IrMn (P4/mmm, #123) by PBE => magnetic moment 0.00 μB/atom